| Compound | Symmetry | Case | Method | Remark | Result | expt. |
|---|---|---|---|---|---|---|
| ZnMg₂O₃ | P3̄m1, trigonal | - | PBE | - | theoretical largest gap near EF 2.749 eV; theoretical HOMO-LUMO gap 2.749 eV | - |
| Mo₃WN₄ | P6̄m2, hexagonal | - | vdW-DF | - | average DOS within approximately ±0.4 eV of the Fermi level 0.409 states/eV per atom | - |
| α-Li₃Sb | - | (0001) slab, 16.7 Å thick film | r²SCAN | - | theoretical band gap 1.06 eV | Li3Sb (hexagonal, P63/mmc): band gap 1.0 eV (n-type photocathode) |
| Cd₂SeTe | P3m1, trigonal | (112̄0) slab, 11.0 Å thick film | LDA | - | theoretical band gap 1.18 eV | - |
| t-HfO₂ | - | Ta_{Hf}, 1 in every 8 substituted | PET-OMat-S (machine-learned potential) | - | substitution energy 3.49 eV | - |
| MgHf | P6̄m2, hexagonal | (112̄0) slab, 9.1 Å thick film | PBE | - | average DOS within approximately ±0.2 eV of the Fermi level 0.815 states/eV per atom | - |
| SiSn | Pmm2, orthorhombic | (100) slab, d_slab = 14.7 Å, hydrogen termination | PET-OMat-S (machine-learned potential) | - | surface energy referenced to the bulk and molecular H₂ 0.122 J/m² | - |
| CsPbBr2Cl | P4/mmm | - | PBEsol0 | doubtful: it includes the strain energy of another functional's geometry | ΔE_mix vs. Pm3̄m CsPbBr₃ and Pm3̄m CsPbCl₃ 0.267 meV atom⁻¹ | - |
| Pt₂SnS₃Se₃ | Cm, monoclinic | sheet, 1 monolayer | HSE06@PBE | doubtful | ionization energy 6.03 eV | - |
| Al₂Ga₄Sb₂PN₃ | Pm, monoclinic | - | PET-MAD-S 1.6 (machine-learned potential) | - | formation enthalpy -0.29 eV per atom | - |
| Zn₂CdMgS₄ | P3m1, trigonal | (112̄0) slab, 9.8 Å thick film | PBEsol | - | mean nearest-neighbour (NN) spacing 2.329 Å; slab thickness between the outermost nuclei 8.447 Å; minimum interatomic distance 2.239 Å | - |
| willemite-II Si3N4 | I-43d | neutral N vacancy, 28-atom cell, N-rich | PET-OMat-S (machine-learned potential) | - | formation energy 4.53 eV | - |
| NbBiLi₂O₆ | R3, rhombohedral | - | PBE | - | atomic volume 11.6 Å^3/atom | - |
| In₃Sc₂YN₆ | C2/m, monoclinic | - | MACE-MPA-0+D3(BJ) (machine-learned potential) | - | B0 186 GPa | - |
| Ga₂InAs₃ | Imm2, orthorhombic | (010) slab, 18.7 Å thick film | PBEsol | doubtful: it includes the strain energy of another functional's geometry | specific surface energy 0.70 J/m² | - |
| Nb₃Hf₃C₅ | Cm, monoclinic | - | LDA | - | average DOS within approximately ±0.4 eV of the Fermi level 0.296 states/eV per atom | - |
| ZrCaSi₂ | Amm2, orthorhombic | (010) slab, 8.2 Å thick film | PBE | - | specific surface energy 1.50 J/m² | - |
| Zn₂Cd₄TeS₅ | C2, monoclinic | - | PET-MAD-S 1.6+D3(BJ) (machine-learned potential) | - | G_VRH 19.34 GPa; VRH-averaged elastic modulus E 52.50 GPa; highest zone-center phonon frequency of the computed cell 308.3 cm⁻¹; ΔE_mix vs. C2 Cd₂ZnTe₃ and C2 Cd₂ZnS₃ 21.15 meV atom⁻¹; isotropic Poisson ratio (VRH) 0.357; longitudinal acoustic velocity (polycrystalline average) 4.197 km/s | - |
| L10 AlTi | - | In_{Al}, 1 in every 16 substituted | PBEsol | - | substitution energy 0.44 eV | - |
| Bi₃Te₂Se | P3m1, trigonal | - | GFN1-xTB (tight binding) | - | G_VRH 22.77 GPa; VRH-averaged elastic modulus E 61.88 GPa; elastic constant C11 110.6 GPa; elastic constant C12 42.63 GPa; elastic constant C13 65.39 GPa; elastic constant C33 88.28 GPa | - |
| SnRbCsBr₂Cl₄ | I4̄m2, tetragonal | - | TPSS | doubtful: it includes the strain energy of another functional's geometry | formation enthalpy -1.50 eV per atom | - |
| Ag₄ClI₃ | P3m1, trigonal | neutral Vac_{Ag} (site 1 of 4), pure-element reservoirs, 32-atom supercell | PET-OMat-S+D3(BJ) (machine-learned potential) | - | formation energy 0.45 eV | - |
| CuAgS | Cmcm, orthorhombic | (100) slab, 3.9 Å thick film | PBEsol | - | mean nearest-neighbour (NN) spacing 2.217 Å; slab thickness between the outermost nuclei 3.037 Å; minimum interatomic distance 2.149 Å | - |
| ReMoS₂Te₂ | Imm2, orthorhombic | neutral Vac_{Te} (next to 1 Mo and 2 Re), pure-element reservoirs, 24-atom supercell | PET-OMAD-S (machine-learned potential) | - | formation energy 2.47 eV | - |
| Ga₃Mg | P6₃/mmc, hexagonal | neutral Vac_{Mg}, 24-atom supercell | r²SCAN | doubtful | average DOS within approximately ±0.4 eV of the Fermi level 0.395 states/eV per atom | - |
| MoS₂ | - | I_{S} in a sheet, doped with 7.14% iodine | LDA | doubtful: the moment doesn't fit the electron count, so bands are partly filled on this k-mesh | theoretical largest gap near EF 1.527 eV; theoretical HOMO-LUMO gap 0.000 eV | - |
| cinnabar HgTe | P3121 | Sb substituting for Hg, 1 in 12 | MACE-MPA-0 (machine-learned potential) | - | substitution energy 0.21 eV | - |
| zinc-blende GaP | - | (110) slab, 9.6 Å thick film | SCAN | doubtful: it includes the strain energy of another functional's geometry | specific surface energy 0.93 J/m² | surface energy 0.94 J/m² ((110) face, fracture energy, fracture experiments) |
| Cd₄Se₃S | Pm3̄m, cubic | In_{Cd} (next to 6 Se), doped with 25% indium | r²SCAN | - | average DOS within approximately ±0.4 eV of the Fermi level 0.132 states/eV per atom | - |
| CdHgSSe | R3m | Zn substituting for Cd, 1 in 7 | AM05 | doubtful: it includes the strain energy of another functional's geometry | substitution energy -0.10 eV | - |
| NbTa₂N₃ | P3, trigonal | Bi_{Nb} (3-fold site), 1 in every 6 substituted | PBEsol | - | substitution energy 5.25 eV | - |
| TiO₂ | Pnma, orthorhombic | (001) slab, 4.5 Å thick film | PBEsol | - | mean nearest-neighbour (NN) spacing 1.848 Å; slab thickness between the outermost nuclei 3.209 Å; minimum interatomic distance 1.799 Å | - |